{"formula": "amorphous phase of In-Ga-Zn-O with 1:3:6 cation stoichiometry", "case": "O atom (bonded to 1 In and 3 Zn; 3.30 Å from the defect) at an O vacancy (charge 0; the missing O was bonded to 2 Ga and 1 Zn; nearest metals Ga at 1.3 Å, Ga at 1.7 Å, Zn at 2.3 Å, Ga at 3.1 Å and Zn at 3.1 Å)", "xc": "HSE06 on r2SCAN geometries", "remark": "such values missed their lab check; a learned potential made the glass", "¹⁷O C_Q [MHz]": 1.63}
{"formula": "amorphous InGaZnO4 of low density (5.53 g/cm³)", "case": "O atom (bonded to 1 In, 1 Ga and 1 Zn at 1.82 to 2.11 Å), defect-free, quenched sample 8", "xc": "HSE06 on r2SCAN geometries", "remark": "such values missed their lab check; a learned potential made the glass", "¹⁷O C_Q [MHz]": 5.93}
{"formula": "a-InZnO (In:Zn = 1:1)", "case": "O atom (bonded to 3 In and 1 Zn; 3.80 Å from the defect) at interstitial H (charge +1; as a hydroxyl; nearest metals Zn at 2.4 Å, Zn at 2.6 Å, In at 2.6 Å, In at 2.8 Å and In at 3.0 Å)", "xc": "LAK on r2SCAN geometries", "remark": "such values missed their lab check; a learned potential made the glass", "¹⁷O C_Q [MHz]": -1.40}
{"formula": "amorphous In-Ga-Zn oxide (In:Ga:Zn = 2:1:1)", "case": "O atom (bonded to 3 In and 1 Zn; 3.49 Å from the defect) at an O vacancy holding two H (charge +2; as one H on metal and a hydroxyl; the missing O was bonded to 2 In and 2 Zn; nearest metals Zn at 1.9 Å, In at 2.2 Å, In at 2.2 Å, Zn at 2.6 Å and Zn at 3.5 Å)", "xc": "HSE06 on r2SCAN geometries", "remark": "such values missed their lab check; a learned potential made the glass", "¹⁷O C_Q [MHz]": -2.90}
{"formula": "a-InGaO (In:Ga = 3:1)", "case": "O atom (bonded to 3 In at 2.05 to 2.15 Å), non-defective cell, melt-quench realization 1", "xc": "LAK on r2SCAN geometries", "remark": "such values missed their lab check; a learned potential made the glass", "¹⁷O C_Q [MHz]": 3.01}
{"formula": "amorphous In-Ga-Zn oxide (In:Ga:Zn = 2:2:1)", "case": "O atom (bonded to 4 In; 2.63 Å from the defect) at interstitial H (charge +1; as a hydroxyl; nearest metals In at 2.5 Å, In at 2.7 Å, In at 2.7 Å, In at 2.7 Å and Zn at 2.7 Å)", "xc": "LAK on r2SCAN geometries", "remark": "such values missed their lab check; a learned potential made the glass; includes a lasting rearrangement of the glass", "¹⁷O C_Q [MHz]": 1.94}
{"formula": "Ga2O3 in the amorphous state", "case": "O atom (bonded to 4 Ga; 3.09 Å from the defect) at an O vacancy holding one H (charge -1; as H on metal; the missing O was bonded to 3 Ga; nearest metals Ga at 1.7 Å, Ga at 1.8 Å, Ga at 2.5 Å, Ga at 3.0 Å and Ga at 3.7 Å)", "xc": "LAK on r2SCAN geometries", "remark": "such values missed their lab check; a learned potential made the glass; metals trap two of the electrons, and in HSE06 such forms are almost never as stable as charge +1", "¹⁷O C_Q [MHz]": -3.07}
{"formula": "a-GaZnO (Ga:Zn = 1:1)", "case": "O atom (bonded to 1 Ga and 3 Zn; 3.13 Å from the defect) at interstitial H (charge +1; as a hydroxyl; nearest metals Ga at 2.4 Å, Ga at 2.5 Å, Ga at 2.5 Å, Zn at 2.6 Å and Zn at 2.7 Å)", "xc": "DFT (r2SCAN)", "remark": "such values missed their lab check; a learned potential made the glass", "¹⁷O C_Q [MHz]": -2.54, "quadrupole asymmetry parameter η": 0.83}
{"formula": "amorphous phase of In-Ga-Zn-O with 4:1:1 cation stoichiometry", "case": "O atom (bonded to 2 In and 1 Ga; 3.50 Å from the defect) at interstitial H (charge +1; as a hydroxyl; nearest metals In at 2.5 Å, In at 2.6 Å, In at 2.8 Å, Ga at 3.1 Å and In at 3.1 Å)", "xc": "DFT (r2SCAN)", "remark": "such values missed their lab check; a learned potential made the glass", "¹⁷O C_Q [MHz]": 4.76, "quadrupole asymmetry parameter η": 0.64}
{"formula": "amorphous phase of In-Ga-Zn-O with 1:1:2 cation stoichiometry", "case": "O atom (bonded to 1 Ga and 2 Zn; 3.08 Å from the defect) at an O vacancy holding two H (charge +2; as one H on metal and a hydroxyl; the missing O was bonded to 1 In, 1 Ga and 2 Zn; nearest metals In at 2.0 Å, Zn at 2.2 Å, Zn at 2.4 Å, Ga at 2.6 Å and Zn at 3.5 Å)", "xc": "HSE06 on r2SCAN geometries", "remark": "such values missed their lab check; a learned potential made the glass; includes a lasting rearrangement of the glass", "¹⁷O C_Q [MHz]": 5.22}
{"formula": "amorphous phase of In-Ga-Zn-O with 3:1:2 cation stoichiometry", "case": "O atom (bonded to 2 In and 1 Zn; 3.02 Å from the defect) at an O vacancy holding one H (charge +1; as H on metal; the missing O was bonded to 1 In, 1 Ga and 2 Zn; nearest metals Zn at 2.0 Å, Zn at 2.0 Å, In at 2.5 Å, Ga at 2.9 Å and Ga at 3.2 Å)", "xc": "HSE06 on r2SCAN geometries", "remark": "such values missed their lab check; a learned potential made the glass", "¹⁷O C_Q [MHz]": 4.54}
{"formula": "amorphous phase of In-Ga-Zn-O with 5:1:3 cation stoichiometry", "case": "O atom (bonded to 1 In and 2 Ga at 1.84 to 2.16 Å), non-defective cell, melt-quench realization 1", "xc": "DFT (r2SCAN)", "remark": "such values missed their lab check; a learned potential made the glass", "¹⁷O C_Q [MHz]": 5.37, "quadrupole asymmetry parameter η": 0.55}